Simulation summary

| Formula | Space group | System | Functional | Energy of formation of a 5 nm nanocrystal based on surface slabs optimised with an ML potential instead of DFT [eV atom⁻¹] |
|---|---|---|---|---|
| intermetallic K₄Pt₃Bi₂ | P6̄2m | face: (0 0 1) | r2SCAN, with faces that a learned potential relaxed and DFT didn't | -0.168 |
| Co₄GeSi₇ | Fd3̄m | - | r2SCAN, with faces that a learned potential relaxed and DFT didn't | -0.156 |
| Mg3As2 | Ia-3 | - | r2SCAN+rVV10, with faces that a learned potential relaxed and DFT didn't | -0.643 |
| bismuth gallium oxide Bi₃Ga₅O₁₂ | Ia3̄d | - | r2SCAN, with faces that a learned potential relaxed and DFT didn't | -1.663 |
| copper(I) orthovanadate (Cu₃VO₄) | I4̄2m | - | r2SCAN+U, with faces that a learned potential relaxed and DFT didn't | -1.290 |
| lead zirconium oxide Pb₃Zr₁₂O₁₀ | Fm3̄m | - | r2SCAN, with faces that a learned potential relaxed and DFT didn't | -2.109 |
| intermetallic BaLaPd₂ | Pmmn | - | r2SCAN, with faces that a learned potential relaxed and DFT didn't | -0.554 |
| potassium niobium oxide KNb₁₃O₃₃ | P1 | - | r2SCAN, with faces that a learned potential relaxed and DFT didn't | -2.751 |